Calculated properties

Task: estimate the r²SCAN+U result for Li2ZnFe(PO4)2 in P21/m.
Answer: calculated min. direct gap 3.41 eV

Q: What does DFT-r2SCAN give for LaYSc₂ in No. 65?
A: The bandwidth of hyperbolic dispersion is 0.00 eV and the ⟨ε2^inter⟩ (800–2500 nm) is 44.

Task: estimate the DFT-r2SCAN result for Ca3AgAu6Ge4 in Imm2.
Answer: bandwidth of hyperbolic dispersion 0.00 eV and ⟨ε2^inter⟩ (800–2500 nm) 32

Q: What does r²SCAN+rVV10 give for Y₂Sc₄Te₉ in No. 165?
A: The E_form is -1.5 eV/atom.